When AuLuGe (P6_3mc, no. 186) (+3% biaxial strain in the (0001) plane) is calculated with GGA-PBEsol, the strain component in the direction normal to (0001) is -2.110 %.
We ran GGA-PBEsol on ordered Mg0.5Zn0.5O (R3m, no. 160) (+0.75% biaxial strain in the (0001) plane) and found that its strain component in the direction normal to (0001) is -0.567 %.
We ran GGA-PBEsol on NiAs-type CuSn (+2.4% biaxial strain in the (0001) plane) and found that its strain component in the direction normal to (0001) is -1.188 %.
We ran GGA-PBEsol on MoMgN2 (P6_3/mmc, no. 194) (-1% biaxial strain in the (0001) plane) and found that its strain component in the direction normal to (0001) is 0.358 %.
When C (R-3m, no. 166) (-3% biaxial strain in the (0001) plane) is calculated with rev-vdW-DF2, the strain component in the direction normal to (0001) is -0.825 %.
When Ga2AlN3 (P3m1) (+2% biaxial strain in the (0001) plane) is calculated with GGA-PBEsol, the strain component in the direction normal to (0001) is -0.825 %.
We ran GGA-PBEsol on Pt2Al3 (P-3m1) (+1.5% biaxial strain in the (0001) plane) and found that its strain component in the direction normal to (0001) is -0.902 %.
When kotulskite (PdTe) (+0.75% biaxial strain in the (0001) plane) is calculated with GGA-PBEsol, the strain component in the direction normal to (0001) is -0.710 %.
We ran GGA-PBEsol on InTi2C MAX phase (+1% biaxial strain in the (0001) plane) and found that its strain component in the direction normal to (0001) is -0.448 %.
We ran r²SCAN on ordered Ge0.25Si0.75 (P3m1, no. 156) (-1% biaxial strain in the (0001) plane) and found that its strain component in the direction normal to (0001) is 0.301 %.
When nickeline (NiAs) (P63/mmc) (+2% biaxial strain in the (0001) plane) is calculated with GGA-PBEsol, the strain component in the direction normal to (0001) is -1.724 %.
When InN (-3% biaxial strain in the (0001) plane) is calculated with GGA-PBEsol, the strain component in the direction normal to (0001) is 2.332 %.
We ran GGA-PBEsol on hexagonal Na3P (P63/mmc) (+1% biaxial strain in the (0001) plane) and found that its strain component in the direction normal to (0001) is -0.202 %.
We ran GGA-PBEsol on anti-NiAs-type NbN (-2% biaxial strain in the (0001) plane) and found that its strain component in the direction normal to (0001) is 1.084 %.
We ran GGA-PBEsol on ZrLi2N2 (P-3m1, no. 164) (+1.6% biaxial strain in the (0001) plane) and found that its strain component in the direction normal to (0001) is -0.883 %.
When ordered Ga0.5Al0.5P (P3m1, no. 156) (+2% biaxial strain in the (0001) plane) is calculated with GGA-PBEsol, the strain component in the direction normal to (0001) is -0.868 %.
When layered CoLiO2 (R-3m, no. 166) (+1.2% biaxial strain in the (0001) plane) is calculated with GGA-PBEsol, the strain component in the direction normal to (0001) is -0.787 %.
When hcp Re (P6_3/mmc, no. 194) (+2.4% biaxial strain in the (0001) plane) is calculated with GGA-PBEsol, the strain component in the direction normal to (0001) is -1.657 %.
When α-GeTe (R3m, no. 160) (+2% biaxial strain in the (0001) plane) is calculated with r²SCAN, the strain component in the direction normal to (0001) is -2.001 %.
When hexagonal TiB2 (-1.5% biaxial strain in the (0001) plane) is calculated with GGA-PBEsol, the strain component in the direction normal to (0001) is 0.712 %.
When InNaO2 (R-3m, no. 166) (+2.4% biaxial strain in the (0001) plane) is calculated with GGA-PBEsol, the strain component in the direction normal to (0001) is -1.537 %.
When Y2C (R-3m) (-2% biaxial strain in the (0001) plane) is calculated with GGA-PBEsol, the strain component in the direction normal to (0001) is 0.822 %.
When YKS2 (R-3m, no. 166) (-0.75% biaxial strain in the (0001) plane) is calculated with GGA-PBEsol, the strain component in the direction normal to (0001) is 0.502 %.
When ordered Ga0.5Al0.5N (R3m, no. 160) (-1.6% biaxial strain in the (0001) plane) is calculated with GGA-PBEsol, the strain component in the direction normal to (0001) is 0.675 %.